Calculated properties

rigid-ion Morse (force field) run on cubic ZnMg₃O₄ in Pm3̄m, no. 221, ε_biax = +1.6% in the (001) plane finished: E_strain = 4.601 meV/atom, mean in-plane stress σ∥ (positive = tensile) = 4.684 GPa
MEAM (force field) run on monoclinic PdCo₆ in C2/m, no. 12, ε_biax = -2% in the (100) plane finished: E_strain = 10.82 meV/atom, mean in-plane stress σ∥ (positive = tensile) = -7.391 GPa
SevenNet-l3i5 (machine-learned potential) run on Sr2TiRuO6 in P4/mbm, -1% biaxial strain in the (001) plane finished: E_strain = 2.074 meV/atom, mean in-plane stress σ∥ (positive = tensile) = -2.710 GPa
PET-OMAD-S+D3(BJ) (machine-learned potential) run on trigonal Zn₂MgS₃ in P3m1, no. 156, ε_biax = +3% in the (0001) plane finished: E_strain = 14.34 meV/atom, mean in-plane stress σ∥ (positive = tensile) = 3.782 GPa
GFN1-xTB (tight binding) run on trigonal Al₃PAs₂ in P3m1, no. 156, +4.5% shear deformation between [112̄0] and [0001] finished: E_strain = 3.558 meV/atom, shear stress component = 1.176 GPa
PET-MAD-S 1.6 (machine-learned potential) run on cubic TiSrO₃ in Pm3̄m, no. 221, ε_biax = +0.75% in the (001) plane finished: E_strain = 1.486 meV/atom, mean in-plane stress σ∥ (positive = tensile) = 2.650 GPa
DFT-PBE run on trigonal ZnCdSSe in P3m1, no. 156, ε_biax = +0.5% in the (0001) plane finished: E_strain = 0.241 meV/atom, mean in-plane stress σ∥ (positive = tensile) = 0.489 GPa
BLYP run on Ga3AsSb2 in Imm2, +1% uniaxial strain along [010], other dimensions held finished: E_strain = 0.735 meV/atom, uniaxial stress σ (positive in tension) = 0.794 GPa
DFT (LDA) run on tetragonal Cd₃ZnSe₄ in I4̄2m, no. 121, [110] axis strained uniaxially by -0.8% finished: E_strain = 0.158 meV/atom, uniaxial stress σ (positive in tension) = -0.286 GPa
PET-OMAD-S+D3(BJ) (machine-learned potential) run on Ca3PCl3 in Pm-3m, +2.4% shear strain between [110] and [001] finished: E_strain = 0.972 meV/atom, shear stress component = 0.529 GPa
DFT-PBE run on orthorhombic HfO₂ in Pbca, no. 61, ε_biax = +1.6% in the (001) plane (remark: doubtful) finished: E_strain = 7.658 meV/atom
DFT-PBEsol run on orthorhombic MoW₂O₉ in Cmmm, no. 65, ε_biax = -0.75% in the (001) plane finished: E_strain = 2.753 meV/atom, mean in-plane stress σ∥ (positive = tensile) = -3.557 GPa
DFT-PBEsol run on monoclinic AlInNSb in Cm, no. 8, ε_biax = +2% in the (010) plane (remark: doubtful: the k-mesh, or the interpolation on it, may be too coarse) finished: E_strain = 3.369 meV/atom, mean in-plane stress σ∥ (positive = tensile) = 1.299 GPa
DFT-PBEsol run on monoclinic Sn₂Cu₂AuAg₃ in Pm, no. 6, ε_biax = +3% in the (010) plane (remark: doubtful) finished: E_strain = 7.671 meV/atom
PET-OMat-S (machine-learned potential) run on tetragonal NbFeBa₂O₆ in P4/mmm, no. 123, [001] axis strained uniaxially by +1.2% (remark: not the ground state) finished: E_strain = 0.932 meV/atom, uniaxial stress σ (positive in tension) = 1.751 GPa
DFT-PBEsol run on AlSb, [001] axis strained uniaxially by +3% finished: E_strain = 4.583 meV/atom, uniaxial stress σ (positive in tension) = 1.716 GPa
rigid-ion Morse (force field) run on tetragonal Ti₂ZrBa₃O₉ in P4mm, no. 99, [100] axis strained uniaxially by +2.4% (remark: doubtful) finished: E_strain = 4.997 meV/atom, uniaxial stress σ (positive in tension) = 4.756 GPa
MACE-MPA-0 (machine-learned potential) run on TaZrHfS₆, two-dimensional (2D) nanosheet, biaxially strained in plane by +1.5% finished: E_strain = 5.088 meV/atom, mean in-plane 2D stress (positive = tensile) = 1.394 N/m
SevenNet-l3i5 (machine-learned potential) run on SnGeN2 in Ima2, +1.5% biaxial strain in the (001) plane finished: E_strain = 3.706 meV/atom, mean in-plane stress σ∥ (positive = tensile) = 2.634 GPa
PET-OMAD-S (machine-learned potential) run on tetragonal Pb₄SSe₃ in I4/mmm, no. 139, [001] axis strained uniaxially by +0.75% finished: E_strain = 0.568 meV/atom, uniaxial stress σ (positive in tension) = 0.872 GPa
PET-OMAD-S (machine-learned potential) run on trigonal AlGaAsSb in P3m1, no. 156, ε_biax = -1% in the (0001) plane finished: E_strain = 2.026 meV/atom, mean in-plane stress σ∥ (positive = tensile) = -1.308 GPa
PET-OMat-S (machine-learned potential) run on AsMn2SbO6 in R3m, -1.5% biaxial strain in the (0001) plane finished: E_strain = 4.123 meV/atom, mean in-plane stress σ∥ (positive = tensile) = -3.281 GPa
PET-MAD-S 1.6+D3(BJ) (machine-learned potential) run on rhombohedral TaBiCs₄Cl₁₂ in R3̄m, no. 166, ε_biax = +0.5% in the (0001) plane finished: E_strain = 0.108 meV/atom, mean in-plane stress σ∥ (positive = tensile) = 0.108 GPa
PET-MAD-S 1.6 (machine-learned potential) run on NbW2S6, sheet, +2.4% uniaxial strain along a shortest lattice vector finished: E_strain = 5.798 meV/atom, uniaxial stress (tension positive) = 2.493 N/m